Calculated properties

Zr4NbCN4 in Cm, no. 8 by DFT (r2SCAN) => unit cell dimension a 5.615 Å, cell parameter along the b axis 3.242 Å, c-axis length 13.29 Å
Na2CdSnCl6 in R3, no. 146, I on the Cl site (site 1 of 2), 1 out of 24 by DFT (PBEsol) => substitutional energy 0.81 eV
Nb13Au3 in Amm2, no. 38, neutral vacant Au site (next to 3 Au and 11 Nb), 32-atom supercell, Nb-rich conditions by hybrid DFT (HSE06) (remark: doubtful: it includes the strain energy of another functional's geometry) => energy of formation 2.49 eV
HfPd4In3 in I4/mmm, no. 139 by SevenNet-0 (machine-learned potential) (remark: doubtful: it relaxed to a cell whose proportions differ from the given one's by over 8%; without LO-TO splitting) => ω_max(Γ) 157 cm-1